anatase TiO2, interstitial copper atom (Cu_{i}); r2SCAN with HSE06 band edges (remark: a further charge may be stable; a lower state may be missing); highest stable charge q: 3 e; lower limit of the stable charge states: 0.00 e
wurtzite ZnO in P6_3mc, #186, cobalt atom occupying a zinc lattice site (CoZn); HSE06 (remark: this method missed its lab check); highest stable charge q: 1 e; lower limit of the stable charge states: 0.00 e
wurtzite CdS in P6_3mc, #186, antimony atom occupying a cadmium lattice site (SbCd); r2SCAN+rVV10 with HSE06 band edges (remark: a further charge may be stable; a charge may not be stable); highest stable charge q: 3 e
B4C in Cm, interstitial Ni; DD-RSH-CAM (remark: a lower state may be missing; this method missed its lab check); highest stable charge q: 2 e; lower limit of the stable charge states: -3 e
C-type Y2O3, interstitial arsenic atom (As_{i}); HSE06 (remark: a lower state may be missing; this method missed its lab check); highest stable charge q: 5 e; lower limit of the stable charge states: -3 e
In3AlAs4 in P-43m, #215, antimony atom occupying an aluminum lattice site (SbAl), an ordered alloy; HSE06 (remark: a further charge may be stable); highest stable charge q: 2 e; lower limit of the stable charge states: 0.00 e
tetragonal PbTiO3 in P4mm, Sb on Ti's site; HSE06 (remark: this method missed its lab check); highest stable charge q: 1 e; lower limit of the stable charge states: -1 e
HfZrO4 in Cmmm, #65, yttrium atom occupying a hafnium lattice site (YHf); HSE06 (remark: a lower state may be missing; the carriers may be the host's own; a charge may not be stable; a further charge may be stable; not checked against measurements); highest stable charge q: 1 e